Simulation summary

crystal, space group, method, result
C6H15N3O9, P21, r2SCAN+SOC, valence-band spin splitting 0.00 meV; magnitude of the conduction-band spin splitting 0.00 meV
Cs4Au2BiP, Amm2, r2SCAN+SOC, valence-band spin splitting 0.00 meV; valence-band linear Rashba/Dresselhaus spin-splitting coefficient 0.15 eV Å; magnitude of the conduction-band spin splitting 8 meV; linear spin-splitting coefficient of the conduction band 0.21 eV Å
C34H35N3O2, P1, r2SCAN+SOC, valence-band spin splitting 0.00 meV; magnitude of the conduction-band spin splitting 0.00 meV
Rb2PdPoO6, P-3m1, r2SCAN+SOC, valence-band spin splitting 0.00 meV; valence-band linear Rashba/Dresselhaus spin-splitting coefficient 0.00 eV Å; magnitude of the conduction-band spin splitting 0.00 meV; linear spin-splitting coefficient of the conduction band 0.00 eV Å
Sr3BiAs, Pmmn, r2SCAN+SOC, valence-band spin splitting 0.00 meV; valence-band linear Rashba/Dresselhaus spin-splitting coefficient 0.00 eV Å; magnitude of the conduction-band spin splitting 0.00 meV; linear spin-splitting coefficient of the conduction band 0.00 eV Å
Ba11(CN2)2N6, P42/mnm, r2SCAN+SOC, valence-band spin splitting 0.00 meV; valence-band linear Rashba/Dresselhaus spin-splitting coefficient 0.00 eV Å; magnitude of the conduction-band spin splitting 0.00 meV; linear spin-splitting coefficient of the conduction band 0.00 eV Å
K2(NH3)H2, Cm, r2SCAN+SOC, valence-band spin splitting 0.00 meV; magnitude of the conduction-band spin splitting 0.00 meV
Zr2Sb2S7, Imm2, r2SCAN+SOC, valence-band spin splitting 5 meV; valence-band linear Rashba/Dresselhaus spin-splitting coefficient 0.24 eV Å; magnitude of the conduction-band spin splitting 0.00 meV; linear spin-splitting coefficient of the conduction band 0.08 eV Å
ZnZr(SO4)3, R3c, r2SCAN+SOC, valence-band spin splitting 0.00 meV; magnitude of the conduction-band spin splitting 1 meV
CsTlZnF6, Imma, r2SCAN+SOC, valence-band spin splitting 0.00 meV; valence-band linear Rashba/Dresselhaus spin-splitting coefficient 0.00 eV Å; magnitude of the conduction-band spin splitting 0.00 meV; linear spin-splitting coefficient of the conduction band 0.00 eV Å
Rb2LaScS4, P2/m, r2SCAN+SOC, valence-band spin splitting 0.00 meV; valence-band linear Rashba/Dresselhaus spin-splitting coefficient 0.00 eV Å; magnitude of the conduction-band spin splitting 0.00 meV; linear spin-splitting coefficient of the conduction band 0.00 eV Å
BaCd2F6, P-31m, r2SCAN+SOC, valence-band spin splitting 0.00 meV; valence-band linear Rashba/Dresselhaus spin-splitting coefficient 0.00 eV Å; magnitude of the conduction-band spin splitting 0.00 meV; linear spin-splitting coefficient of the conduction band 0.00 eV Å
KAc2NpO6(O2), P2/m, r2SCAN+SOC, valence-band spin splitting 0.00 meV; valence-band linear Rashba/Dresselhaus spin-splitting coefficient 0.00 eV Å; magnitude of the conduction-band spin splitting 0.00 meV; linear spin-splitting coefficient of the conduction band 0.00 eV Å
Na2In2TeS6, C2/m, r2SCAN+SOC, valence-band spin splitting 0.00 meV; valence-band linear Rashba/Dresselhaus spin-splitting coefficient 0.00 eV Å; magnitude of the conduction-band spin splitting 0.00 meV; linear spin-splitting coefficient of the conduction band 0.00 eV Å
BaIn2Sb4, Pnma, r2SCAN+SOC, valence-band spin splitting 0.00 meV; valence-band linear Rashba/Dresselhaus spin-splitting coefficient 0.00 eV Å; magnitude of the conduction-band spin splitting 0.00 meV; linear spin-splitting coefficient of the conduction band 0.00 eV Å
CeSbO4Cl, C2/m, r2SCAN+SOC, valence-band spin splitting 0.00 meV; valence-band linear Rashba/Dresselhaus spin-splitting coefficient 0.00 eV Å; magnitude of the conduction-band spin splitting 0.00 meV; linear spin-splitting coefficient of the conduction band 0.00 eV Å